{"compound": "lanthanum-doped ZrO2 in the polar Pca2_1 phase, La on 6.25% of cation sites with compensating V_O on 1.56% of O sites", "system": "(001) film, ε_xx = ε_yy = -2%, single SQS cell (Zr30La2O63), lowest unconstrained switching pathway found, 32 f.u. switched", "method": "HSE06 on r2SCAN+rVV10 geometries", "theoretical band gap (at the transition state) [eV]": 5.12}
{"compound": "HfO2:(Mg,Mo) in the polar Pca2₁ phase, on 6.25% and 6.25% of cation sites respectively", "system": "no applied stress, Hf28Mg2Mo2O64 quasirandom supercell (one configuration), homogeneous reversal via polar-spacer layer interchange", "method": "HSE06 on r2SCAN+rVV10 geometries", "remark": "another path to the same state is lower", "theoretical band gap (at the transition state) [eV]": 3.46}
{"compound": "ZrO2 (Pca2₁) doped with Ce at 12.5% of the cation sublattice", "system": "+2% biaxially strained (111) film, disorder represented by a single Zr28Ce4O64 SQS, concerted polarization flip via Pbcm as the oxygens pass between cations from one side of their plane to the other", "method": "HSE06 on r2SCAN+rVV10 geometries", "theoretical band gap (at the transition state) [eV]": 3.69}
{"compound": "sodium-doped ZrO2, monoclinic P21/c polymorph, 6.25% cation-site substitution, 4.69% of O sites vacant as compensation", "system": "fully relaxed Zr30Na2O61 supercell, one special quasi-random structure", "method": "r2SCAN+rVV10", "remark": "not checked against measurements", "theoretical band gap (counting any defect levels) [eV]": 3.99}
{"compound": "polar orthorhombic (Pca21) HfO2 with Mg on 6.25% of the cation sites and compensating vacancies on 3.12% of the O sites", "system": "(111) film at -2% biaxial strain, one quasi-random Hf30Mg2O62 cell, uniform polarization reversal through the tetragonal structure", "method": "HSE06 on r2SCAN+rVV10 geometries", "remark": "the tetragonal structure is distorted", "theoretical band gap (at the transition state) [eV]": 5.70}
{"compound": "heterostructure of monolayer HfSe2 on polar monolayer CuBiP2Se6", "system": "√3×√3/1×1 supercell, twist angle 30°, polar layer strained to match, its polarization pointing away from HfSe2, which is on its Cu-free side", "method": "r2SCAN+rVV10", "remark": "not checked against measurements", "theoretical band gap [eV]": 0.95}
{"compound": "perovskite SrZrO3 with 2 substitutional Bi_Sr and 1 V_Sr in 8 formula units", "system": "unstressed, most stable arrangement identified, Pm space group", "method": "r2SCAN+rVV10", "remark": "not checked against measurements", "theoretical band gap [eV]": 3.97}
{"compound": "tetragonal (P42/nmc) Hf0.5Zr0.5O2 with Mg on 6.25% of the cation sites and Nb on 12.5% of the cation sites", "system": "stress-free, one quasi-random Hf13Zr13Nb4Mg2O64 cell", "method": "HSE06 on r2SCAN+rVV10 geometries", "remark": "not checked against measurements; the tetragonal cell is distorted, and is tetragonal only on average", "theoretical band gap (counting any defect levels) [eV]": 4.56}
{"compound": "calcium-doped HfO2 in the polar Pca2_1 phase, Ca on 6.25% of cation sites with compensating V_O on 3.12% of O sites", "system": "0% biaxially strained (111) film, disorder represented by a single Hf30Ca2O62 SQS, concerted polarization flip via Pbcm as the oxygens pass between cations from one side of their plane to the other", "method": "HSE06 on r2SCAN+rVV10 geometries", "theoretical band gap (at the transition state) [eV]": 4.92}
{"compound": "zinc blende ZnS with Ca on 25% of the cation sites", "system": "stress-free, one quasi-random Zn36Ca12S48 cell", "method": "HSE06 on r2SCAN+rVV10 geometries", "remark": "this method missed its lab check", "theoretical band gap (counting any defect levels) [eV]": 3.37}
{"compound": "wurtzite AlN with Li on 4.17% of the cation sites and Hf on 8.33% of the cation sites", "system": "stress-free, one quasi-random Al42Hf4Li2N48 cell, uniform polarization reversal through the layered hexagonal structure", "method": "HSE06 on r2SCAN+rVV10 geometries", "theoretical band gap (at the transition state) [eV]": 3.50}
{"compound": "tetragonal (P42/nmc) Hf0.5Zr0.5O2 with Al on 6.25% of the cation sites and H on 3.12% of the anion sites", "system": "stress-free, one quasi-random Hf15Zr15Al2O62H2 cell", "method": "HSE06 on r2SCAN+rVV10 geometries", "remark": "not checked against measurements; the tetragonal cell is distorted, and is tetragonal only on average", "theoretical band gap (counting any defect levels) [eV]": 5.60}
{"compound": "layered hexagonal (held flat) AlN with Mg on 8.33% of the cation sites and Si on 8.33% of the cation sites", "system": "clamped to the wurtzite phase's (0001) plane at +2% biaxial strain, one quasi-random Al40Mg4Si4N48 cell", "method": "HSE06 on r2SCAN+rVV10 geometries", "remark": "this method missed its lab check", "theoretical band gap (counting any defect levels) [eV]": 4.49}
{"compound": "polar orthorhombic (Pca21) HfO2 with Al on 12.5% of the cation sites and compensating vacancies on 3.12% of the O sites", "system": "(001) film at -2% biaxial strain, one quasi-random Hf28Al4O62 cell, uniform polarization reversal with the polar and spacer layers swapping roles", "method": "HSE06 on r2SCAN+rVV10 geometries", "remark": "a more distorted form of the stress-free polar phase is lower", "theoretical band gap (at the transition state) [eV]": 5.65}
{"compound": "HfO2:(La,P) in the polar Pca2₁ phase, on 3.12% and 3.12% of cation sites respectively", "system": "fully relaxed Hf30LaPO64 supercell, one special quasi-random structure", "method": "HSE06", "remark": "not checked against measurements", "theoretical band gap (counting any defect levels) [eV]": 5.86}
{"compound": "Be/Hf co-substituted wurtzite GaN with cation-site fractions of 12.5% Be and 12.5% Hf", "system": "fully relaxed, one Ga36Be6Hf6N48 SQS, uniform switching through the layered hexagonal (P6_3/mmc) structure", "method": "HSE06 on r2SCAN+rVV10 geometries", "theoretical band gap (at the transition state) [eV]": 2.22}